{"formula": "Lu2SeO5", "sg": "Aem2, #39", "case": "on the lattice of Bi2SeO5", "xc": "r2SCANh", "calculated smallest direct gap [eV]": 5.313}